Simulation summary

thortveitite-type magnesium diarsenate | r2SCAN | bulk modulus B_0 116 GPa
thallium scandium indium selenide (Tl3ScIn2Se6) (No. 12) | HSE06 | computed E_g 0.30 eV
NO6Ta3 (No. 205) | HSE06 | ΔE_f -2.58 eV atom⁻¹
Sb(N3)3 (P-1), (111) surface | r²SCAN+rVV10 | surface energy σ 0.20 J/m²